Computed values

According to r²SCAN with a full core hole, an O atom (neighbours Zn at 1.89 Å (which has 4 O), Zn at 1.92 Å (4 O), In at 2.03 Å (6 O)) in amorphous InGaZnO4 of low density (4.75 g/cm³) (defect-free, quenched sample 7, 1 eV broadening, energy scale calibrated to ZnO's measured peak) (remark: such values missed their lab check; a learned potential made the glass) has an O K-edge onset energy (σ = 0.25 Mb) of 531.38 eV, an E_centroid (O K-edge XAS, 528–548 eV) of 538.51 eV, an oxygen K-edge absorption peak energy (1st of 2 peaks) of 535.5 eV and an energy of the 2nd of 2 peaks in the O K-edge XANES of 546.2 eV. At the LAK with a full core hole on r²SCAN geometries level, an O atom (neighbours Ga at 1.83 Å (which has 4 O), Ga at 1.93 Å (4 O), Ga at 2.13 Å (5 O), Zn at 2.24 Å (4 O)) in amorphous Ga-Zn-O with Ga:Zn = 5:1 (quenched structure 1, no defects, broadening of 1 eV, energy axis shifted so the ZnO peak matches experiment) (remark: such values missed their lab check; a learned potential made the glass) shows an O K-edge onset energy (σ = 0.25 Mb) of 532.80 eV, an E_centroid (O K-edge XAS, 528–548 eV) of 538.71 eV, an oxygen K-edge absorption peak energy (1st of 3 peaks) of 534.6 eV, an energy of the 2nd of 3 peaks in the O K-edge XANES of 538.2 eV and a photon energy at the 3rd of 3 O K-edge absorption maxima of 544.3 eV. According to r²SCAN with half a core hole, an O atom (neighbours Ga at 1.87 Å (which has 4 O), Zn at 1.89 Å (4 O), In at 2.15 Å (6 O), In at 2.20 Å (6 O); 3.97 Å from the defect) at an O vacancy (charge 0; the missing O was bonded to 1 In and 2 Ga; nearest metals In at 1.3 Å, Ga at 1.8 Å, Ga at 2.4 Å, In at 3.3 Å and Zn at 3.5 Å) in amorphous oxide with a metal composition of In:Ga:Zn = 2:3:1 (convolved with a 1 eV broadening function, energies calibrated on the observed peak of ZnO) (remark: such values missed their lab check; a learned potential made the glass) has an O K-edge onset energy (σ = 0.25 Mb) of 532.68 eV, an E_centroid (O K-edge XAS, 528–548 eV) of 539.31 eV, an oxygen K-edge absorption peak energy (1st of 2 peaks) of 536.6 eV and an energy of the 2nd of 2 peaks in the O K-edge XANES of 539.5 eV. At the r²SCAN with a full core hole level, an O atom (neighbours Ga at 1.90 Å (which has 5 O), In at 2.04 Å (6 O), In at 2.07 Å (5 O); 3.62 Å from the defect) at an O vacancy (charge 0; the missing O was bonded to 1 In and 2 Ga; nearest metals Ga at 1.4 Å, Ga at 2.0 Å, In at 2.1 Å, Ga at 3.4 Å and Ga at 3.4 Å) in amorphous In-Ga-O with In:Ga = 1:2 (convolved with a 1 eV broadening function, energies calibrated on the observed peak of ZnO) (remark: such values missed their lab check; a learned potential made the glass) shows an O K-edge onset energy (σ = 0.25 Mb) of 531.50 eV, an E_centroid (O K-edge XAS, 528–548 eV) of 538.88 eV, an oxygen K-edge absorption peak energy (1st of 2 peaks) of 532.5 eV and an energy of the 2nd of 2 peaks in the O K-edge XANES of 538.5 eV. At the r²SCAN with a full core hole level, an O atom (neighbours In at 2.06 Å (which has 4 O), In at 2.06 Å (5 O), In at 2.12 Å (6 O)) in amorphous In-Ga oxide (In:Ga = 2:1) (defect-free, quenched sample 7, 1 eV broadening, energy scale calibrated to ZnO's measured peak) (remark: such values missed their lab check; a learned potential made the glass) shows an O K-edge onset energy (σ = 0.25 Mb) of 531.28 eV, an E_centroid (O K-edge XAS, 528–548 eV) of 538.44 eV, an oxygen K-edge absorption peak energy (1st of 4 peaks) of 532.5 eV, an energy of the 2nd of 4 peaks in the O K-edge XANES of 535.3 eV, a photon energy at the 3rd of 4 O K-edge absorption maxima of 537.9 eV and an energy position of peak 4 of 4 in the O K-edge X-ray absorption near-edge structure of 545.8 eV. According to r²SCAN with half a core hole, an O atom (neighbours Zn at 1.89 Å (which has 4 O), Zn at 1.89 Å (4 O), In at 2.06 Å (5 O)) in amorphous oxide with a metal composition of In:Ga:Zn = 2:1:1 (quenched structure 7, no defects, broadening of 1 eV, energy axis shifted so the ZnO peak matches experiment) (remark: such values missed their lab check; a learned potential made the glass) has an O K-edge onset energy (σ = 0.25 Mb) of 531.46 eV, an E_centroid (O K-edge XAS, 528–548 eV) of 538.82 eV, an oxygen K-edge absorption peak energy (1st of 2 peaks) of 537.0 eV and an energy of the 2nd of 2 peaks in the O K-edge XANES of 539.9 eV. At the r²SCAN with a full core hole level, an O atom (neighbours Ga at 1.82 Å (which has 4 O), Ga at 1.97 Å (5 O), Ga at 2.11 Å (5 O), Ga at 2.24 Å (5 O)) in amorphous Ga-Zn-O with Ga:Zn = 2:1 (quenched structure 5, no defects, broadening of 1 eV, energy axis shifted so the ZnO peak matches experiment) (remark: such values missed their lab check; a learned potential made the glass) shows an O K-edge onset energy (σ = 0.25 Mb) of 532.43 eV, an E_centroid (O K-edge XAS, 528–548 eV) of 538.94 eV, an oxygen K-edge absorption peak energy (1st of 4 peaks) of 533.9 eV, an energy of the 2nd of 4 peaks in the O K-edge XANES of 535.5 eV, a photon energy at the 3rd of 4 O K-edge absorption maxima of 539.1 eV and an energy position of peak 4 of 4 in the O K-edge X-ray absorption near-edge structure of 547.2 eV. At the LAK with a full core hole on r²SCAN geometries level, the mean spectrum of 8 random O atoms in amorphous In-Ga-O with In:Ga = 1:5 (quenched structure 7, no defects, broadening of 1 eV, energy axis shifted so the ZnO peak matches experiment) (remark: such values missed their lab check; a learned potential made the glass) shows an O K-edge onset energy (σ = 0.25 Mb) of 532.46 eV, an E_centroid (O K-edge XAS, 528–548 eV) of 538.93 eV and an E_peak of the O K-edge absorption (single peak) of 534.7 eV. At the LAK with a full core hole on r²SCAN geometries level, an O atom (neighbours Ga at 1.84 Å (which has 4 O), Zn at 1.89 Å (4 O), Ga at 1.90 Å (4 O); 2.04 Å from the defect) at an O vacancy (charge +2; the missing O was bonded to 1 Ga and 2 Zn; nearest metals Zn at 1.9 Å, Ga at 2.2 Å, Zn at 2.6 Å, Ga at 3.2 Å and Ga at 3.9 Å) in amorphous Ga-Zn-O with Ga:Zn = 1:2 (convolved with a 1 eV broadening function, energies calibrated on the observed peak of ZnO) (remark: such values missed their lab check; a learned potential made the glass; includes a lasting rearrangement of the glass) shows an O K-edge onset energy (σ = 0.25 Mb) of 532.42 eV, an E_centroid (O K-edge XAS, 528–548 eV) of 538.54 eV, an oxygen K-edge absorption peak energy (1st of 3 peaks) of 535.0 eV, an energy of the 2nd of 3 peaks in the O K-edge XANES of 543.5 eV and a photon energy at the 3rd of 3 O K-edge absorption maxima of 547.0 eV. According to r²SCAN with a full core hole, an O atom (neighbours Ga at 1.82 Å (which has 4 O), In at 2.10 Å (4 O), In at 2.14 Å (5 O); 2.39 Å from the defect) at an O vacancy (charge 0; the missing O was bonded to 2 In and 1 Ga; nearest metals Ga at 1.6 Å, In at 1.8 Å, In at 2.5 Å, In at 3.3 Å and In at 3.5 Å) in amorphous oxide with a metal composition of In:Ga:Zn = 4:1:1 (convolved with a 1 eV broadening function, energies calibrated on the observed peak of ZnO) (remark: such values missed their lab check; a learned potential made the glass) has an O K-edge onset energy (σ = 0.25 Mb) of 531.66 eV, an E_centroid (O K-edge XAS, 528–548 eV) of 538.48 eV, an oxygen K-edge absorption peak energy (1st of 3 peaks) of 534.3 eV, an energy of the 2nd of 3 peaks in the O K-edge XANES of 537.4 eV and a photon energy at the 3rd of 3 O K-edge absorption maxima of 545.5 eV. According to LAK with a full core hole on r²SCAN geometries, the mean spectrum of 8 random O atoms in amorphous oxide with a metal composition of In:Ga:Zn = 5:1:3 (quenched structure 6, no defects, broadening of 1 eV, energy axis shifted so the ZnO peak matches experiment) (remark: such values missed their lab check; a learned potential made the glass) has an O K-edge onset energy (σ = 0.25 Mb) of 531.63 eV, an E_centroid (O K-edge XAS, 528–548 eV) of 538.48 eV, an oxygen K-edge absorption peak energy (1st of 2 peaks) of 534.1 eV and an energy of the 2nd of 2 peaks in the O K-edge XANES of 537.6 eV. According to LAK with a full core hole on r²SCAN geometries, an O atom (neighbours In at 2.09 Å (which has 5 O), In at 2.12 Å (5 O), In at 2.13 Å (6 O)) in amorphous In-Zn-O with In:Zn = 2:1 (quenched structure 1, no defects, broadening of 1 eV, energy axis shifted so the ZnO peak matches experiment) (remark: such values missed their lab check; a learned potential made the glass) has an O K-edge onset energy (σ = 0.25 Mb) of 531.11 eV, an E_centroid (O K-edge XAS, 528–548 eV) of 538.23 eV, an oxygen K-edge absorption peak energy (1st of 2 peaks) of 532.8 eV and an energy of the 2nd of 2 peaks in the O K-edge XANES of 538.7 eV. According to LAK with a full core hole on r²SCAN geometries, an O atom (neighbours Ga at 1.84 Å (which has 4 O), Ga at 1.85 Å (4 O), Zn at 1.93 Å (4 O); 3.76 Å from the defect) at an O vacancy (charge +2; the missing O was bonded to 2 Ga and 1 Zn; nearest metals Ga at 1.9 Å, Zn at 2.0 Å, Ga at 2.7 Å, Ga at 3.3 Å and Zn at 3.4 Å) in amorphous Ga-Zn-O with Ga:Zn = 1:1 (convolved with a 1 eV broadening function, energies calibrated on the observed peak of ZnO) (remark: such values missed their lab check; a learned potential made the glass) has an O K-edge onset energy (σ = 0.25 Mb) of 532.83 eV, an E_centroid (O K-edge XAS, 528–548 eV) of 538.60 eV, an oxygen K-edge absorption peak energy (1st of 3 peaks) of 536.8 eV, an energy of the 2nd of 3 peaks in the O K-edge XANES of 543.0 eV and a photon energy at the 3rd of 3 O K-edge absorption maxima of 545.2 eV. According to LAK with a full core hole on r²SCAN geometries, an O atom (of a hydroxyl; neighbours In at 2.18 Å (which has 6 O), In at 2.19 Å (5 O), In at 2.32 Å (6 O); H at 0.983 Å; 0.98 Å from the defect) at interstitial H (charge +1; as a hydroxyl; nearest metals Zn at 2.3 Å, In at 2.4 Å, In at 2.4 Å, In at 2.6 Å and In at 3.7 Å) in amorphous In-Zn-O with In:Zn = 5:1 (convolved with a 1 eV broadening function, energies calibrated on the observed peak of ZnO) (remark: such values missed their lab check; a learned potential made the glass) has an O K-edge onset energy (σ = 0.25 Mb) of 533.18 eV, an E_centroid (O K-edge XAS, 528–548 eV) of 539.48 eV, an oxygen K-edge absorption peak energy (1st of 2 peaks) of 535.9 eV and an energy of the 2nd of 2 peaks in the O K-edge XANES of 540.5 eV. At the r²SCAN with a full core hole level, an O atom (of a hydroxyl; neighbours Zn at 2.02 Å (which has 4 O), Zn at 2.04 Å (4 O), Zn at 2.20 Å (5 O); H at 0.972 Å; 0.97 Å from the defect) at interstitial H (charge +1; as a hydroxyl; nearest metals Zn at 2.4 Å, Zn at 2.4 Å, Zn at 2.6 Å, Zn at 2.7 Å and Zn at 2.7 Å) in amorphous In-Zn-O with In:Zn = 1:5 (convolved with a 1 eV broadening function, energies calibrated on the observed peak of ZnO) (remark: such values missed their lab check; a learned potential made the glass) shows an O K-edge onset energy (σ = 0.25 Mb) of 533.68 eV, an E_centroid (O K-edge XAS, 528–548 eV) of 539.16 eV and an E_peak of the O K-edge absorption (single peak) of 536.3 eV. According to r²SCAN with half a core hole, an O atom (neighbours Zn at 1.92 Å (which has 4 O), In at 2.10 Å (5 O), In at 2.11 Å (6 O)) in amorphous In-Zn-O with In:Zn = 1:1 (quenched structure 5, no defects, broadening of 1 eV, energy axis shifted so the ZnO peak matches experiment) (remark: such values missed their lab check; a learned potential made the glass) has an O K-edge onset energy (σ = 0.25 Mb) of 531.01 eV, an E_centroid (O K-edge XAS, 528–548 eV) of 538.42 eV, an oxygen K-edge absorption peak energy (1st of 3 peaks) of 532.8 eV, an energy of the 2nd of 3 peaks in the O K-edge XANES of 537.5 eV and a photon energy at the 3rd of 3 O K-edge absorption maxima of 540.4 eV.